Calculated properties

compound; space group; case; functional; result
EuRhSi; P4/nmm, #129; -; SevenNet-0 (machine-learned potential); "shear modulus (Hill average) 28.10 GPa; Young's modulus (Hill average) 74.46 GPa; elastic constant C11 127.0 GPa; elastic constant C12 73.79 GPa; elastic constant C13 49.43 GPa; elastic constant C33 75.65 GPa"
Hf3Ru2Ni; P4/mmm; -; PET-OMat-S (machine-learned potential); "shear modulus (Hill average) 70.33 GPa; Young's modulus (Hill average) 186.1 GPa; elastic constant C11 301.5 GPa; elastic constant C12 106.3 GPa; elastic constant C13 129.0 GPa; elastic constant C33 250.5 GPa"
Ag₂PbSnCl₆; R3, #146; -; PET-OMat-S (machine-learned potential); "shear modulus (Hill average) 3.39 GPa; Young's modulus (Hill average) 9.55 GPa; elastic constant C11 24.96 GPa; elastic constant C12 19.58 GPa; elastic constant C13 12.81 GPa; elastic constant C33 19.24 GPa"
RuCoAl₂; Cmmm, #65; -; MACE-MPA-0 (machine-learned potential); "shear modulus (Hill average) 119.2 GPa; Young's modulus (Hill average) 295.2 GPa; Poisson's ratio (Hill average) 0.238; longitudinal speed of sound in a polycrystal 7.044 km/s; transverse speed of sound in a polycrystal 4.129 km/s; elastic Debye temperature 584.1 K"
alpha-magnesium dihydride; P4₂/mnm, #136; P = 1.5 GPa; r²SCAN; "shear modulus (Hill average) 39.57 GPa; Young's modulus (Hill average) 97.13 GPa; elastic constant C11 82.87 GPa; elastic constant C12 45.68 GPa; elastic constant C13 34.15 GPa"
Ba₄Cd₂Bi₃As; Cm, #8; -; GGA-PBEsol; "shear modulus (Hill average) 16.55 GPa; Young's modulus (Hill average) 42.41 GPa; highest zone-centre vibration of the computed cell 146.0 cm⁻¹; energy of mixing from Ba2CdBi2 and Ba2CdAs2 in the Cmc21 structure 5.610 meV/atom; Poisson's ratio (Hill average) 0.281; longitudinal speed of sound in a polycrystal 2.854 km/s"
Cd5S2Se2Te; R3m; -; PET-MAD-S 1.6 (machine-learned potential); "shear modulus (Hill average) 28.38 GPa; Young's modulus (Hill average) 74.56 GPa; elastic constant C11 101.2 GPa; elastic constant C12 48.56 GPa; elastic constant C13 48.65 GPa; elastic constant C33 106.1 GPa"
NaAlS₂; C2/c, #15; -; MACE-MPA-0 (machine-learned potential); "shear modulus (Hill average) 16.12 GPa; Young's modulus (Hill average) 40.19 GPa; Poisson's ratio (Hill average) 0.246; longitudinal speed of sound in a polycrystal 4.758 km/s; transverse speed of sound in a polycrystal 2.760 km/s; elastic Debye temperature 323.6 K"
Mo₂SiGe; P2/m, #10; -; PET-OMAD-S (machine-learned potential); "shear modulus (Hill average) 62.17 GPa; Young's modulus (Hill average) 167.9 GPa; Poisson's ratio (Hill average) 0.350; longitudinal speed of sound in a polycrystal 5.701 km/s; transverse speed of sound in a polycrystal 2.739 km/s; elastic Debye temperature 374.6 K"
AgNi2VS4; P-42m; -; MACE-MPA-0 (machine-learned potential); "shear modulus (Hill average) 11.74 GPa; Young's modulus (Hill average) 30.95 GPa; elastic constant C11 66.83 GPa; elastic constant C12 16.14 GPa; elastic constant C13 14.73 GPa; elastic constant C33 38.94 GPa"
Li₄SrSb₂; R3̄m, #166; -; PET-MAD-S 1.6 (machine-learned potential); "shear modulus (Hill average) 25.76 GPa; Young's modulus (Hill average) 60.20 GPa; elastic constant C11 75.90 GPa; elastic constant C12 11.60 GPa; elastic constant C13 8.27 GPa; elastic constant C33 65.40 GPa"
InGa₄BP₆; P3m1, #156; -; GGA-PBEsol; "shear modulus (Hill average) 49.28 GPa; Young's modulus (Hill average) 124.3 GPa; elastic constant C11 150.6 GPa; elastic constant C12 53.99 GPa; elastic constant C13 44.68 GPa"
AuAlS₂; R3̄m, #166; -; MACE-MPA-0 (machine-learned potential); "shear modulus (Hill average) 30.99 GPa; Young's modulus (Hill average) 82.55 GPa; elastic constant C11 105.8 GPa; elastic constant C12 44.24 GPa; elastic constant C13 54.17 GPa; elastic constant C33 295.7 GPa"
BaLaPd₂Sb₂; P3̄m1, #164; -; PET-MAD-S 1.6 (machine-learned potential); "shear modulus (Hill average) 28.84 GPa; Young's modulus (Hill average) 75.23 GPa; elastic constant C11 124.6 GPa; elastic constant C12 67.26 GPa; elastic constant C13 35.99 GPa; elastic constant C33 78.07 GPa"
Zn4S3Te; Cm; -; Stillinger-Weber (force field); "shear modulus (Hill average) 33.50 GPa; Young's modulus (Hill average) 88.94 GPa; Poisson's ratio (Hill average) 0.328; longitudinal speed of sound in a polycrystal 5.366 km/s; transverse speed of sound in a polycrystal 2.717 km/s; elastic Debye temperature 322.6 K"
MoWV₄; F4̄3m, #216; -; MACE-MPA-0 (machine-learned potential); "shear modulus (Hill average) 83.97 GPa; Young's modulus (Hill average) 222.5 GPa; elastic constant C11 308.6 GPa; elastic constant C12 163.8 GPa; elastic constant C44 92.73 GPa; Poisson's ratio (Hill average) 0.325"
La₂AgAu; R3m, #160; -; PET-MAD-S 1.6 (machine-learned potential); "shear modulus (Hill average) 16.15 GPa; Young's modulus (Hill average) 44.26 GPa; elastic constant C11 73.21 GPa; elastic constant C12 47.58 GPa; elastic constant C13 48.40 GPa; elastic constant C33 77.50 GPa"
AgGa₃As₂Te₂; P4̄m2, #115; -; GGA-PBEsol; "shear modulus (Hill average) 23.60 GPa; Young's modulus (Hill average) 62.27 GPa; elastic constant C11 90.92 GPa; elastic constant C12 33.25 GPa; elastic constant C13 45.61 GPa; elastic constant C33 85.52 GPa"
Be4IrGa; F-43m; -; GGA-PBEsol; "shear modulus (Hill average) 138.1 GPa; Young's modulus (Hill average) 333.5 GPa; elastic constant C11 395.0 GPa; elastic constant C12 87.35 GPa; elastic constant C44 128.6 GPa"
Cd₃Zn₃S₂Se₄; Cm, #8; -; SevenNet-l3i5 (machine-learned potential); "shear modulus (Hill average) 17.35 GPa; Young's modulus (Hill average) 46.91 GPa; Poisson's ratio (Hill average) 0.352; longitudinal speed of sound in a polycrystal 3.917 km/s; transverse speed of sound in a polycrystal 1.872 km/s; elastic Debye temperature 212.9 K"
MgZn₃Se₄; Pmm2, #25; -; PET-OMat-S (machine-learned potential); "shear modulus (Hill average) 24.13 GPa; Young's modulus (Hill average) 62.81 GPa; Poisson's ratio (Hill average) 0.302; longitudinal speed of sound in a polycrystal 4.319 km/s; transverse speed of sound in a polycrystal 2.301 km/s; elastic Debye temperature 263.8 K"
MgBe₄S₂Se₃; Imm2, #44; -; PET-MAD-S 1.6 (machine-learned potential); "shear modulus (Hill average) 42.96 GPa; Young's modulus (Hill average) 108.2 GPa; Poisson's ratio (Hill average) 0.259; longitudinal speed of sound in a polycrystal 6.221 km/s; transverse speed of sound in a polycrystal 3.548 km/s; elastic Debye temperature 451.4 K"
RuSbAs; P2₁/c, #14; -; PET-OMAD-S (machine-learned potential); "shear modulus (Hill average) 50.01 GPa; Young's modulus (Hill average) 131.3 GPa; Poisson's ratio (Hill average) 0.312; longitudinal speed of sound in a polycrystal 4.646 km/s; transverse speed of sound in a polycrystal 2.426 km/s; elastic Debye temperature 300.8 K"
LiAgPtSn; F4̄3m, #216; -; PET-OMAD-S (machine-learned potential); "shear modulus (Hill average) 17.88 GPa; Young's modulus (Hill average) 50.81 GPa; elastic constant C11 108.1 GPa; elastic constant C12 106.2 GPa; elastic constant C44 55.02 GPa; Poisson's ratio (Hill average) 0.421"
NaLi2H3I2ClBr3; P1; -; r²SCAN; "shear modulus (Hill average) 3.56 GPa; Young's modulus (Hill average) 9.41 GPa; highest zone-centre vibration of the computed cell 2729 cm⁻¹; Poisson's ratio (Hill average) 0.322; longitudinal speed of sound in a polycrystal 2.186 km/s; transverse speed of sound in a polycrystal 1.121 km/s"
HgSnCl6; R-3; -; SevenNet-l3i5 (machine-learned potential); "shear modulus (Hill average) 6.16 GPa; Young's modulus (Hill average) 16.90 GPa; elastic constant C11 30.48 GPa; elastic constant C12 15.63 GPa; elastic constant C13 16.14 GPa; elastic constant C33 43.81 GPa"
BaY₂Si₆; R3̄m, #166; -; PET-OMat-S (machine-learned potential); "shear modulus (Hill average) 15.92 GPa; Young's modulus (Hill average) 44.14 GPa; elastic constant C11 88.57 GPa; elastic constant C12 82.40 GPa; elastic constant C13 39.59 GPa; elastic constant C33 91.65 GPa"
InN (indium mononitride); F4̄3m, #216; -; GGA-PBEsol; "shear modulus (Hill average) 52.83 GPa; Young's modulus (Hill average) 140.2 GPa; elastic constant C11 172.4 GPa; elastic constant C12 116.2 GPa; elastic constant C44 80.57 GPa; Poisson's ratio (Hill average) 0.327"
Sn₂Si₈GeC; Cm, #8; -; PET-OMat-S (machine-learned potential); "shear modulus (Hill average) 50.15 GPa; Young's modulus (Hill average) 124.3 GPa; highest zone-centre vibration of the computed cell 661.7 cm⁻¹; energy of mixing from SnSi4C and SnSi4Ge in the P3m1 structure 9.724 meV/atom; Poisson's ratio (Hill average) 0.240; Vickers hardness (empirical estimate) 7.573 GPa"
Ti₃Cu; Fm3̄m, #225; -; MACE-MPA-0 (machine-learned potential); "shear modulus (Hill average) 31.88 GPa; Young's modulus (Hill average) 86.64 GPa; elastic constant C11 123.0 GPa; elastic constant C12 91.99 GPa; elastic constant C44 51.40 GPa; Poisson's ratio (Hill average) 0.359"
V2W; I4/mmm; -; MACE-MPA-0 (machine-learned potential); "shear modulus (Hill average) 66.50 GPa; Young's modulus (Hill average) 182.2 GPa; elastic constant C11 377.4 GPa; elastic constant C12 163.0 GPa; elastic constant C13 168.9 GPa; elastic constant C33 351.4 GPa"
WZr₂TiN₄; Pmm2, #25; -; SevenNet-l3i5 (machine-learned potential); "shear modulus (Hill average) 104.3 GPa; Young's modulus (Hill average) 278.1 GPa; Poisson's ratio (Hill average) 0.333; longitudinal speed of sound in a polycrystal 6.898 km/s; transverse speed of sound in a polycrystal 3.454 km/s; elastic Debye temperature 516.1 K"